Calculations on a Mo-on-W substitution (site 2 of 2) in NbReS8W2 (Pmm2, #25) (1 in 4) with r²SCAN+D3(BJ) yield an electronic DOS in a window of about ±0.4 eV centered on the Fermi energy of 0.324 states/eV per atom. With r2SCAN meta-GGA, we obtain for a Br-on-S substitution (site 2 of 2) in Pt3S2Se4 (P3m1, #156) (1 in 8) an electronic DOS in a window of about ±0.4 eV centered on the Fermi energy of 0.230 states/eV per atom. With DFT (PBEsol), we obtain for HfN5Ti2Zr2 (R3m, #160) an electronic DOS in a window of about ±0.4 eV centered on the Fermi energy of 0.357 states/eV per atom. With DFT (PBEsol), we obtain for a F-on-O substitution (4-fold site) in O6RuSr2Zr (I4/m, #87) (8.33% F) an electronic DOS in a window of about ±0.4 eV centered on the Fermi energy of 0.331 states/eV per atom, a spin polarization near the Fermi level of -65.15 %, a M_tot per cell of 2.999 Bohr magnetons and a largest local spin magnetic moment μ_spin of 1.165 Bohr magnetons. Calculations on C2GeSi2Sn (Cm, #8) with DFT (PBE) yield an electronic DOS in a window of about ±0.4 eV centered on the Fermi energy of 0.177 states/eV per atom. With DFT (PBE), we obtain for In2MgSn (Cmmm, #65) (remark: doubtful) an electronic DOS in a window of about ±0.4 eV centered on the Fermi energy of 0.423 states/eV per atom. With DFT (PBEsol), we obtain for a S-on-P substitution (next to 3 Mo, 1 Ta and 2 W) in Mo2P4TaW (Amm2, #38) (25% S) an electronic DOS in a window of about ±0.4 eV centered on the Fermi energy of 0.458 states/eV per atom. Calculations on N3Nb2Ta (Cm, #8) with DFT (PBEsol) yield an electronic DOS in a window of about ±0.4 eV centered on the Fermi energy of 0.106 states/eV per atom. Calculations on a neutral S-on-Te antisite in NbWS2Te2 (P-6m2) (24-atom cell) with PBE+D3(BJ) (remark: doubtful) yield an electronic DOS in a window of about ±0.4 eV centered on the Fermi energy of 0.510 states/eV per atom. With DFT (PBE), we obtain for a neutral Cu-on-Al antisite in Ti2CuAl (Pmmm) (32-atom cell) an electronic DOS in a window of about ±0.4 eV centered on the Fermi energy of 1.033 states/eV per atom. With DFT (PBEsol), we obtain for a neutral O interstitial in delta-molybdenum mononitride (P6_3mc, #186) (32-atom cell) an electronic DOS in a window of about ±0.4 eV centered on the Fermi energy of 0.419 states/eV per atom. Calculations on a Nb-on-Zr substitution in NZr2 (P4_2/mnm, #136) (25% Nb) with DFT (PBEsol) yield an electronic DOS in a window of about ±0.4 eV centered on the Fermi energy of 0.474 states/eV per atom. Calculations on PdPt2Co3O6 (C2/m) with DFT (PBEsol) yield an electronic DOS in a window of about ±0.4 eV centered on the Fermi energy of 0.290 states/eV per atom. Calculations on an As-on-S substitution in CuGaSSe (P3m1, #156) (11.1% As) with DFT (PBEsol) yield an electronic DOS in a window of about ±0.4 eV centered on the Fermi energy of 0.205 states/eV per atom. With r²SCAN+D3(BJ)-ATM, we obtain for O5Ti4 (I4/m, #87) an electronic DOS in a window of about ±0.4 eV centered on the Fermi energy of 0.428 states/eV per atom. Calculations on an Au-on-Ni substitution (next to 4 Fe, 4 Ni and 4 Pt) in Fe2MnNi5Pt4 (P4mm, #99) (10% Au) with DFT (PBEsol) yield an electronic DOS in a window of about ±0.4 eV centered on the Fermi energy of 0.942 states/eV per atom, a spin polarization near the Fermi level of -34.87 %, a M_tot per cell of 28 Bohr magnetons and a largest local spin magnetic moment μ_spin of 3.461 Bohr magnetons. With DFT (PBEsol), we obtain for a Zr-on-Hf substitution in HfSi2Ti (Pmn2_1, #31) (12.5% Zr) an electronic DOS in a window of about ±0.4 eV centered on the Fermi energy of 0.348 states/eV per atom. Calculations on a neutral vacant Ni site in CoNi3Si8 (Pm-3m, #221) (24-atom cell) with DFT (PBEsol) yield an electronic DOS in a window of about ±0.4 eV centered on the Fermi energy of 0.234 states/eV per atom. With WC, we obtain for a P-on-Si substitution (next to 1 Si and 3 Sn) in SiSn (P3m1, #156) (1 in 12) an electronic DOS in a window of about ±0.4 eV centered on the Fermi energy of 0.236 states/eV per atom. With DFT-LDA, we obtain for HfTaTe8VZr (P2/m, #10) an electronic DOS in a window of about ±0.4 eV centered on the Fermi energy of 0.576 states/eV per atom, a largest local spin magnetic moment μ_spin of 0.000 Bohr magnetons and a spin polarization near the Fermi level of 18.79 %. Calculations on a sheet of In2AsBi with DFT (PBEsol) yield an electronic DOS in a window of about ±0.4 eV centered on the Fermi energy of 0.263 states/eV per atom. Calculations on neutral interstitial Ge in Al2Ge2La (P-3m1, #164) (under -1.5% of biaxial strain in the (0001) plane, 45-atom cell) with PBE+D3 yield an electronic DOS in a window of about ±0.4 eV centered on the Fermi energy of 0.356 states/eV per atom. Calculations on a P-on-Se substitution in a sheet of NbSSe (25% P) with GFN1-xTB (tight binding) (remark: doubtful: this method may have relaxed the cell to another structure than the given one) yield an electronic DOS in a window of about ±0.4 eV centered on the Fermi energy of 0.768 states/eV per atom. Calculations on an In-on-Si substitution in AsNbSi (P4/nmm, #129) (1 in 8) with DFT (PBE) yield an electronic DOS in a window of about ±0.4 eV centered on the Fermi energy of 0.276 states/eV per atom. Calculations on Pb3Si3Sn2 (P3m1, #156) with RPBE yield an electronic DOS in a window of about ±0.4 eV centered on the Fermi energy of 0.145 states/eV per atom. With DFT (PBE), we obtain for Si4Ge3C (P-43m) an electronic DOS in a window of about ±0.4 eV centered on the Fermi energy of 0.096 states/eV per atom and a formation energy referenced to the F-43m phases of SiC and SiGe of 268.3 meV atom⁻¹. With optB86b-vdW+U, we obtain for WTiO4 (Pmma) an electronic DOS in a window of about ±0.4 eV centered on the Fermi energy of 0.314 states/eV per atom. Calculations on CNZr2 (R-3m, #166) with r2SCAN meta-GGA yield an electronic DOS in a window of about ±0.4 eV centered on the Fermi energy of 0.258 states/eV per atom. Calculations on beta-disilver telluride (P2_1/c, #14) with DFT (PBEsol) (remark: doubtful) yield an electronic DOS in a window of about ±0.4 eV centered on the Fermi energy of 0.090 states/eV per atom. Calculations on a Fe-on-Ni substitution in NiSiV (F-43m, #216) (12.5% Fe) with DFT (PBEsol) (remark: doubtful) yield an electronic DOS in a window of about ±0.4 eV centered on the Fermi energy of 0.850 states/eV per atom and a spin polarization near the Fermi level of 54.97 %. Calculations on a Co-on-Fe substitution in Heusler AlFe2Mn (1 in 16) with r2SCAN meta-GGA (remark: not the ground state) yield an electronic DOS in a window of about ±0.4 eV centered on the Fermi energy of 0.924 states/eV per atom, a spin polarization near the Fermi level of -46.08 %, a M_tot per cell of 61.34 Bohr magnetons and a largest local spin magnetic moment μ_spin of 2.927 Bohr magnetons. With DFT (PBEsol), we obtain for a neutral Al antisite on the Co site in Al2CoRu (P4/mmm, #123) (32-atom cell) an electronic DOS in a window of about ±0.4 eV centered on the Fermi energy of 0.534 states/eV per atom.